When I3In2Tl (space group Cmcm, no. 63) is calculated with HSE06, the calculated direct band gap is 1.91 eV.
We ran r2SCAN on the (103) surface of AgCuHgSnSe4 (space group I-4) and found that its surface energy σ is 0.3 J m⁻².